| compound | case | functional | remark | result |
|---|---|---|---|---|
| surface reaction CH3CH2OH_ads → CH3CH2O_ads + H_ads on Ru(0001) with 9.8 × 10¹⁴ cm⁻² of preadsorbed CO | cell cross-section 1.02 nm^2 | optB88-vdW//rev-vdW-DF2 | the same calculation in rev-vdW-DF2 missed its lab check on clean surfaces' barriers; the barrier may be too high, as the path starts above the reactants' lowest state; any barrier to entering the layer is left out | apparent activation barrier, referenced to the gas-phase reactant -0.07 eV |
| surface reaction Mo(CH2CHCH2)4_ads → Mo(CH2CHCH2)3(CH2CHCH)_ads + H_ads on Mo(110) with 9.1 × 10¹⁴ cm⁻² of preadsorbed NH | cell cross-section 1.75 nm^2 | r2SCAN+rVV10//rev-vdW-DF2 | the same calculation in rev-vdW-DF2 missed its lab check on clean surfaces' barriers; the layer has a lower arrangement that the search missed; the layer rearranges into a higher form than its reference, and a lower one may exist; a lower path may have been missed; any barrier to entering the layer is left out | apparent activation barrier, referenced to the gas-phase reactant -0.96 eV |
| the reaction HCOOH* → HCO* + OH* on Ir(111) precovered with 7.8 CO per nm² | 1.03 nm² cell | RPBE//rev-vdW-DF2 | the layer rearranges into a higher form than its reference, and a lower one may exist; any barrier to entering the layer is left out | apparent activation barrier, referenced to the gas-phase reactant 1.66 eV |
| reaction Rh(acac)(cod)* → Rh(cyclo[CCH2CH2CHCHCH2CH2CH])(acac)* + H* on Rh(211) precovered with 11.2 B per nm² | 1.78 nm² cell, acac: acetylacetonate, cod: 1,5-cyclooctadiene | rev-vdW-DF2 | this method missed its lab check on clean surfaces' barriers | apparent activation barrier, referenced to the gas-phase reactant -2.46 eV |
| the reaction SiF4* → SiF3* + F* on Si-terminated Mo3Si(110) precovered with 14.8 F per nm² | 1.35 nm² cell | optB88-vdW//rev-vdW-DF2 | the same calculation in rev-vdW-DF2 missed its lab check on clean surfaces' barriers; the layer has a lower arrangement that the search missed; the barrier may be too high, as the path starts above the reactants' lowest state; the surface itself rearranges; counts from the reactant's rearranged layer; the top may be too high, as its layer is in a higher form than the reactant's; may include a further rebuilding of the surface | apparent activation barrier, referenced to the gas-phase reactant 2.21 eV; TS energy shift, covered minus clean surface, gas-referenced 1.84 eV |
| SiHCl3(ads) → SiHCl2(ads) + Cl(ads) on TiSi2(111) (C54 phase, Si termination, F precoverage 13.2 nm⁻²) | cell cross-section 1.36 nm^2 | rev-vdW-DF2 | this method missed its lab check on clean surfaces' barriers; the surface itself rearranges; counts from the reactant's rearranged layer; the search may have missed a lower arrangement of the layer; may include a further rebuilding of the surface; the layer is metastable; further bonds break past the saddle | apparent activation barrier, referenced to the gas-phase reactant 2.28 eV; TS energy shift, covered minus clean surface, gas-referenced 2.04 eV |